DFT results

compound & space group & functional & magnetic moment at the Mo site [μ_B] \\
\hline
Ba$_{2}$ScMoO$_{6}$ & P4$_{2}$/mnm & r2SCAN+U & 0.53 \\